- Ba2NiPd3P8 in P-4m2, no. 115: HSE06 electronic density of states near the Fermi level (within about 0.4 eV) 0.226 states/eV per atom, maximum zone-centre vibrational frequency of the computational cell 497.1 cm⁻¹, energy of mixing ΔE_mix (reference states: BaPd2P4 and BaNi2P4, both in space group I4/mmm) 9.079 meV per atom
- HfNb2Mo3 in P4/mmm, no. 123, Ti_Nb center, 1-in-8 replacement: r²SCAN electronic density of states near the Fermi level (within about 0.4 eV) 1.068 states/eV per atom
- Ba2CuPoO6 in Fm-3m, no. 225, Te_Po center, 1-in-4 replacement: PBEsol electronic density of states near the Fermi level (within about 0.4 eV) 0.301 states/eV per atom
- eta-carbide Nb3Cr3C, Ti_Cr center (6-fold site), 1-in-12 replacement: PBEsol (remark: doubtful: the average over energy may be far from the value at the Fermi level itself, and can even change the other way) electronic density of states near the Fermi level (within about 0.4 eV) 0.787 states/eV per atom
- Sc4HfRu in P4/mmm, Y substituting for Sc (13-fold site), 1 in 16: GAM electronic density of states near the Fermi level (within about 0.4 eV) 1.077 states/eV per atom
- Zr2NiGeSi in C2/m, no. 12: r2SCAN+rVV10 electronic density of states near the Fermi level (within about 0.4 eV) 0.507 states/eV per atom
- Ca2Pd3Sn2 in R3m, no. 160: PBEsol electronic density of states near the Fermi level (within about 0.4 eV) 0.517 states/eV per atom
- Mg3LaAl8 in P3m1, no. 156, Ge_Al center (site 1 of 4), with 4.17% germanium: HISS electronic density of states near the Fermi level (within about 0.4 eV) 0.326 states/eV per atom
- LaOs2B2 in Fddd, no. 70: HSE06 electronic density of states near the Fermi level (within about 0.4 eV) 0.313 states/eV per atom
- Ni2Pd2Cu in Cmcm, no. 63: PBEsol+SOC electronic density of states near the Fermi level (within about 0.4 eV) 1.322 states/eV per atom, largest on-site spin moment 0.735 μB, max. abs. orbital moment on a single atom 0.067 μB
- MgAg5Zn in P4/mmm, no. 123, Ag_Mg^0 center, 28-atom simulation cell: r²SCAN electronic density of states near the Fermi level (within about 0.4 eV) 0.292 states/eV per atom
- Y8Ge3PS4 in R-3m, no. 166, Ge_i^0 center, 32-atom simulation cell: r²SCAN electronic density of states near the Fermi level (within about 0.4 eV) 0.224 states/eV per atom
- TaMoS4 in R3m, no. 160, Va_S^0 center (site 4 of 4), 24-atom simulation cell: MS0 electronic density of states near the Fermi level (within about 0.4 eV) 0.418 states/eV per atom
- Hf3Zr3Nb2N8 in C2/m, neutral C interstitial, 48-atom cell: HSE06 electronic density of states near the Fermi level (within about 0.4 eV) 0.249 states/eV per atom
- Ni2AgAl3 in P3m1, neutral Ni vacancy (6-fold site), 24-atom cell: optB86b-vdW electronic density of states near the Fermi level (within about 0.4 eV) 0.502 states/eV per atom
- YRh6Si4 in P-6m2, no. 187, Pt_Rh center (4-fold site), 1-in-18 replacement: r²SCAN electronic density of states near the Fermi level (within about 0.4 eV) 0.347 states/eV per atom
- MnB2 in P6/mmm, F substituting for B, 1 in 16: MGGAC electronic density of states near the Fermi level (within about 0.4 eV) 0.217 states/eV per atom, spin polarisation of the electronic states near the Fermi level 5.20 %, total spin moment per cell 1.877 μB, largest on-site spin moment 3.196 μB
- Y2AuZn in P4/mmm, no. 123: LDA electronic density of states near the Fermi level (within about 0.4 eV) 0.769 states/eV per atom
- Ti4ZnGe7 in I-4m2, no. 119, Si_Ge center (site 3 of 5), with 3.57% silicon: HSE06 electronic density of states near the Fermi level (within about 0.4 eV) 0.318 states/eV per atom
- NiAg7Al8 in Pm-3m, no. 221: HSE03 electronic density of states near the Fermi level (within about 0.4 eV) 0.359 states/eV per atom, maximum zone-centre vibrational frequency of the computational cell 282.5 cm⁻¹
- ZrMoS4 in P-3m1, no. 164, Br_S center (site 4 of 4), 1-in-32 replacement: rVV10 electronic density of states near the Fermi level (within about 0.4 eV) 0.338 states/eV per atom
- HfRh2Ga in P4/mmm, no. 123: HSE06 electronic density of states near the Fermi level (within about 0.4 eV) 0.328 states/eV per atom
- Fe3Pd5 in P4/mmm, no. 123: OFR2 electronic density of states near the Fermi level (within about 0.4 eV) 0.718 states/eV per atom, spin polarisation of the electronic states near the Fermi level -53.79 %, largest on-site spin moment 3.086 μB
- YZr2Ga9 in P4/mmm, neutral Ga vacancy (site 3 of 4), 24-atom cell: r²SCAN electronic density of states near the Fermi level (within about 0.4 eV) 0.337 states/eV per atom
- LaHfCo10 in Pmmm, no. 47: PBEsol electronic density of states near the Fermi level (within about 0.4 eV) 1.407 states/eV per atom, spin polarisation of the electronic states near the Fermi level -61.73 %, largest on-site spin moment 1.483 μB
- Ta4Nb4Pb in Imm2, no. 44: AM05 (remark: doubtful: the cells may differ in a second way, such as a distortion that only some of them made, so their differences needn't come from the stated change) electronic density of states near the Fermi level (within about 0.4 eV) 0.952 states/eV per atom
- ordered In0.6Ga0.4Te in C2/m, no. 12, In_Te^0 center (site 1 of 3), 30-atom simulation cell: HSE06 electronic density of states near the Fermi level (within about 0.4 eV) 0.302 states/eV per atom
- Ca3Pd2As4 in C2/m, no. 12: HSE06 (remark: doubtful) electronic density of states near the Fermi level (within about 0.4 eV) 0.266 states/eV per atom
- Yb2Ni12P7 in P-6, no. 174, Se_P center (3-fold site), 1-in-14 replacement: r2SCAN+SOC (remark: doubtful: the average over energy may be far from the value at the Fermi level itself, and can even change the other way) electronic density of states near the Fermi level (within about 0.4 eV) 1.271 states/eV per atom
- MnNi3S4 in P-43m, Ag substituting for Mn, 1 in 4: PBEsol electronic density of states near the Fermi level (within about 0.4 eV) 0.741 states/eV per atom, spin polarisation of the electronic states near the Fermi level 0.70 %, total spin moment per cell 1.981 μB, largest on-site spin moment 0.178 μB
- Ta2NbCo2Cu in I4/mmm, no. 139: HSE12s electronic density of states near the Fermi level (within about 0.4 eV) 0.754 states/eV per atom
- theta-tantalum nitride, Ir_Ta center, 1-in-18 replacement: r²SCAN electronic density of states near the Fermi level (within about 0.4 eV) 0.077 states/eV per atom